Calculated properties

With r²SCAN+rVV10, we obtain for Li$_{2}$CdCl$_{4}$ (lithium cadmium chloride) (Imma, no. 74) a formation energy of -1.82 eV per atom.
With DFT (r2SCAN), we obtain for AcCuSe$_{2}$ (actinium copper selenide) (P2$_{1}$/c, no. 14) a magnetic moment of 0.00 μB per atom.
With DFT-LDA, we obtain for Rb$_{2}$SrHgF$_{6}$ (rubidium strontium mercury fluoride) (P2$_{1}$/c, no. 14) a density of 5.34 g/cm³.
With DFT (PBE), we obtain for a (1 0 1)-oriented surface of SrAg$_{2}$Si$_{2}$ (strontium silver silicide) (I4/mmm, no. 139) a surface energy of 0.88 J/m².
Calculations on Pb2I3Br (R3m) with r²SCAN+rVV10 yield a density of 6.03 g/cm³, an energy above competing phases of 53 meV/atom and a cohesive energy of 2.77 eV/atom.
Calculations on niobium-doped MoS$_{2}$ with a dopant concentration of 10^20.7 cm⁻³, grown at 1100 °C with anion share 0.7 and a hydrogen partial pressure of 10^−2.5 bar with r²SCAN (remark: hydrogen from H2 or its compound with the anion, whichever gives it the lower chemical potential) yield a log10 of the holes per cm³ of 20.70, a log10 of the compensating charge per cm³ of 12.74 and a supersaturation of -0.0898 eV.
With r²SCAN+rVV10, we obtain for a (0001)-oriented surface of CsSrCu$_{4}$Si$_{2}$ (cesium strontium copper silicide) (P6$_{3}$/mmc, no. 194) a work function of 1.86 eV.
Calculations on NaScBr3F (Cmmm) with r²SCAN+rVV10 yield a density of 3.37 g/cm³, an energy above competing phases of 40 meV/atom and a cohesive energy of 4.16 eV/atom.
Calculations on potassium trichloride (Pa$\bar{3}$, no. 205) with G0W0 with the Bethe-Salpeter equation (from r²SCAN) yield a calculated optical gap by G0W0 and the Bethe-Salpeter equation of 2.98 eV, an energy of the lowest direct exciton by G0W0 and the Bethe-Salpeter equation of 3.01 eV and a calculated binding energy of the exciton that the optical gap counts of 2.79 eV.
Calculations on TlMg$_{2}$H$_{2}$F$_{7}$ (Amm2, no. 38) with r²SCAN+rVV10 yield a formation energy of -2.73 eV per atom.
Calculations on selenium in Al$_{36}$Ga$_{12}$N$_{48}$ with r²SCAN (Freysoldt) yield a (+/−) depth of -0.442 eV, a correlation energy U of 0.984 eV and an optical ionisation energy of 0.173 eV.
With HSE06 configuration-coordinate curves (equal parabolas), with PBE+U band edges corrected to HSE06, we obtain for Na–O in Al18Ga18N36 a barrier to hole capture of 0.521 eV.
With r²SCAN ΔSCF with a full core hole, we obtain for the oxygen-bridged dimer HO–Si(NH)–O–Si–Br on a surface strained by +1.5% a O 1s shift of 0.32 eV and a Si 2p shift of the right atom of 1.69 eV.
Calculations on a (0 0 1)-oriented surface of Gd$_{3}$CoNi intermetallic (C2/m, no. 12) with RPBE yield an adsorption energy of H by RPBE of -0.66 eV, an adsorption energy of N by RPBE of -1.43 eV and an adsorption energy of H less that of N by RPBE of 0.77 eV.
With the learned potential PET-OMATPES, at its own relaxed structure and not DFT's, we obtain for CoRhGa$_{2}$Ge (cobalt rhodium gallium germanide) (P3m1, no. 156) a volume in a learned potential, at its own relaxed structure of 14.47 Å³ per atom, a formation energy in a learned potential, at its own relaxed structures of -0.316 eV per atom and an energy above rivals in a learned potential, at its own relaxed structures of 78 meV per atom.
Calculations on BaAg2S2 (P-3m1) with DFT (r2SCAN) yield a density of 5.75 g/cm³, an energy above competing phases of 19 meV/atom and a cohesive energy of 3.79 eV/atom.
With DFT (r2SCAN), we obtain for Cs2InAlO4 (I-4) a magnetic moment of 0.00 μB per atom.
With DFT (r2SCAN), we obtain for Ni$_{2}$IrZn$_{2}$ intermetallic (C2/m, no. 12) a magnetic moment of 0.00 μB per atom.
Calculations on EuCo$_{2}$P$_{2}$ (europium cobalt phosphide) (I4/mmm, no. 139) with DFT (r2SCAN) yield a volume of 15.4 Å³ per atom.
Calculations on CaGe (calcium germanide) (Cmcm, no. 63) with DFT (r2SCAN) yield a volume of 24.6 Å³ per atom.
With DFT (r2SCAN), we obtain for Rb$_{8}$Nb$_{2}$O$_{9}$ (rubidium niobium oxide) (P$\bar{1}$, no. 2) a density of 3.88 g/cm³, an energy above competing phases of 1 meV/atom and a cohesive energy of 4.49 eV/atom.
With DFT (r2SCAN), we obtain for Si: silicon with 1 Pd and 2 H added, and 1 Si removed, in charge state −1, structure cfa197 an energy from the start of -0.93 eV.
Calculations on a (0 0 1)-oriented surface of BaCo$_{2}$GeSi (I4mm, no. 107) (different surface termination, without spin polarization) with DFT (r2SCAN) yield a surface energy of 1.04 J/m².
With DFT (r2SCAN), we obtain for titanium(III) phosphide (P6$_{3}$/mmc, no. 194) a volume of 15.5 Å³ per atom.